Computed values

Within PET-MAD-S 1.6 (machine-learned potential), Ga6Hf5 in Cmmm is found to have a formation energy per atom of -0.53 eV atom⁻¹. Within PET-OMat-S (machine-learned potential), dilithium cyanamide in I4/mmm (+1% biaxial strain parallel to (001), zero out-of-plane strain) is found to have an energy difference ΔE with respect to the unstrained lattice of 0.689 meV atom⁻¹ and a direction-averaged in-plane stress σip (positive for tension) of 0.903 GPa. Within HSE06@PBE, ordered Li0.5Na0.5TaO3 in Amm2 is found to have a calculated VBM–CBM gap of 4.39 eV. GaNb4C2 in R-3m was studied in PET-MAD-S 1.6 (machine-learned potential), where its c44 equals 67.75 GPa, its polycrystalline Poisson's ratio ν (Hill average) equals 0.297, its polycrystalline P-wave velocity equals 6.188 km s⁻¹, its shear sound speed (polycrystalline) equals 3.327 km s⁻¹ and its Debye temperature ΘD from the average sound velocity equals 454.6 K. BiAgSb2Te4 in Fmmm was studied in AM05, where its density of states N(E) averaged over approximately EF ± 0.4 eV equals 0.455 states/eV per atom. CuHgBeTe3 in Imm2 was studied in r2SCAN meta-GGA, where its mass density equals 6.687 g/cc, its avg. NN distance rNN equals 2.551 Å, its unit-cell parameter a equals 4.126 Å, its b lattice parameter equals 4.176 Å and its c lattice constant equals 18.91 Å. AlZnTi in P63/mmc was studied in MACE-MPA-0 (machine-learned potential), where its c44 equals 98.55 GPa, its polycrystalline Poisson's ratio ν (Hill average) equals 0.191, its polycrystalline P-wave velocity equals 6.844 km s⁻¹, its shear sound speed (polycrystalline) equals 4.231 km s⁻¹ and its Debye temperature ΘD from the average sound velocity equals 559.7 K. Within M08-HX, B2AsBi in R3m (+2% uniaxial strain along [11-20]) is found to have a calculated VBM–CBM gap of 2.39 eV.